Task: estimate the DFT (r2SCAN) result for cubic Fe64GeSi63 (Pm-3m) (spin-paired calculation).
Answer: formation energy -0.3 eV per atom

Task: estimate the DFT (r2SCAN) result for orthorhombic strontium scandium gallium oxide (Sr2ScGaO5) (Ima2).
Answer: formation energy -3.1 eV per atom

Task: estimate the derived from HSE06, and from the study of self-trapping (r²SCAN, with the carrier's self-interaction removed), with any spin-orbit correction result for hexagonal Sn6SiO8 (P6_3mc).
Answer: calculated band gap (including any spin-orbit correction) minus the self-trapped hole level depth 1.75 eV

Task: estimate the DFT (r2SCAN) result for orthorhombic barium palladium germanide (BaPd2Ge) (Pnma).
Answer: volume per atom 22 Å³/atom

Task: estimate the HSE06 with spin-orbit coupling where it matters, at 300 K result for orthorhombic calcium cadmium oxide (CaCd3O4) (Cmmm).
Answer: density of states effective mass for electrons mde with the HSE06 hybrid functional 0.22 mₑ

Task: estimate the DFT (r2SCAN) result for orthorhombic tin telluride (Sn2Te3) (Pnma).
Answer: mass density 6.02 g/cm³, ΔE vs. competing phases 36 meV per atom, atomisation energy per atom 2.83 eV per atom and N(EF) 0.10 per eV per atom

Task: estimate the RPBE result for a (1 0 0) slab of A15 GaMo3.
Answer: E_ads(H) from RPBE -0.77 eV, energy of adsorption of OH (GGA-RPBE) -1.14 eV and difference in adsorption energy (H minus OH) calculated with the RPBE functional 0.37 eV

Q: What does r²SCAN, against HSE06's band edges give for an interstitial magnesium atom in monoclinic Sr6Si2O (P2_1/c)?
A: The depth of the donor charge transition level from the CBM is 0.20 eV, the acceptor charge transition level referenced to the VBM is 0.37 eV and the deepest defect transition level, from the nearer of the VBM and CBM is 0.20 eV.